First-principles data

a single W adatom on Cu(111) with Co in a quarter of its top layer; PBEsol (remark: the adatom is metastable, as it's lower once it enters or rearranges the surface; the added element's arrangement is assumed); d(ad–Co), shortest, most stable site 2.04 Å; adatom z coordinate at its ground-state site, with the clean surface's topmost atom at z = 0 1.57 Å; Bader charge at the most stable site 0.38 e; adatom spin moment magnitude (Hirshfeld) at the preferred adsorption site 1.12 μB